Calculated properties

We ran r²SCAN on WPd2 (Immm) and found that its W 5d projected DOS at the Fermi level (states/eV per W atom) is 0.89 and its Pd 4d projected DOS at the Fermi level (states/eV per Pd atom) is 0.27.
When Be5Co6Si (Cmmm) is calculated with r²SCAN, the calculated bandgap is 0.0 eV.